HISS predicts that an interstitial H2O (molecular or as 2 OH) in a-In-Ga-Zn-O with In:Ga:Zn = 2:1:1 (averaged over sites bordering voids) (remark: a learned potential made the glass; not checked against measurements, and a related check on crystals missed) has an E(2 OH) − E(intact molecule) of -0.60 eV.
HISS gives an interstitial H2O (molecular or as 2 OH) in a-In-Ga-Zn-O with In:Ga:Zn = 2:1:3 (at a site beside a void where it rests at charge 0 as two hydroxyls, with O bonded to Zn at 2.08 Å, In at 2.20 Å, In at 2.30 Å, and O bonded to Zn at 2.00 Å, Zn at 2.01 Å, Zn at 2.31 Å) (remark: a learned potential made the glass; not checked against measurements, and a related check on crystals missed; one site in one model; includes a lasting rearrangement of the glass) an E(2 OH) − E(intact molecule) of -0.57 eV.
HISS predicts that an interstitial H2O (molecular or as 2 OH) in a-In-Ga-Zn-O with In:Ga:Zn = 4:1:1 (at a site beside a void where it rests at charge 0 as two hydroxyls, with O bonded to Zn at 2.08 Å, In at 2.26 Å, In at 2.26 Å, and O bonded to In at 2.09 Å, In at 2.17 Å) (remark: a learned potential made the glass; not checked against measurements, and a related check on crystals missed; one site in one model) has an E(2 OH) − E(intact molecule) of -0.68 eV.
DD-PBE0 predicts that one added water molecule (whole or as two hydroxyls) in amorphous In-Zn oxide (In:Zn = 2:1) (at a site beside a void where it rests at charge 0 as two hydroxyls, with O bonded to In at 2.20 Å, In at 2.31 Å, In at 2.40 Å, and O bonded to Zn at 2.02 Å, In at 2.26 Å) (remark: a learned potential made the glass; not checked against measurements, and a related check on crystals missed; one site in one model) has an E(2 OH) − E(intact molecule) of -0.32 eV.